RuNi2Cu3 (Pm)
functional: r2SCAN
smallest first-neighbour distance of nickel: 2.473 Å
longest Ni–X distance (X = first-shell neighbor): 2.579 Å

Zr4Co3NiSi4 (Pm)
functional: r2SCAN
smallest first-neighbour distance of nickel: 2.339 Å
longest Ni–X distance (X = first-shell neighbor): 2.533 Å

NiPd7B4 (nickel palladium boride) (Cm, no. 8)
functional: r2SCAN
smallest first-neighbour distance of nickel: 1.984 Å
longest Ni–X distance (X = first-shell neighbor): 2.018 Å

Co-Ni-Cu-Al compound CoNi2Cu3Al6 (Pm, no. 6)
functional: PBEsol
smallest first-neighbour distance of nickel: 2.468 Å
longest Ni–X distance (X = first-shell neighbor): 2.532 Å

Ti4CoNiAl5 (Pm)
functional: r2SCAN
smallest first-neighbour distance of nickel: 2.441 Å
longest Ni–X distance (X = first-shell neighbor): 2.563 Å

Pt-Ni-Al compound Pt2Ni3Al5 (C2/m, no. 12)
functional: r2SCAN
smallest first-neighbour distance of nickel: 2.465 Å
longest Ni–X distance (X = first-shell neighbor): 2.997 Å